Computed values

reduced-density amorphous InGaZnO4 (ρ = 4.75 g cm⁻³), O atom (bonded to 2 Ga and 1 Zn; 2.70 Å from the defect) at interstitial H (charge -1; as H on metal; nearest metals Ga at 1.6 Å, Ga at 2.0 Å, Ga at 2.8 Å, Zn at 3.3 Å and In at 3.4 Å) by r2SCAN (remark: such values missed their lab check; a learned potential made the glass; usually not the lowest form at this charge) => electric quadrupole coupling constant C_Q of the O-17 nucleus 4.46 MHz, EFG tensor asymmetry 0.51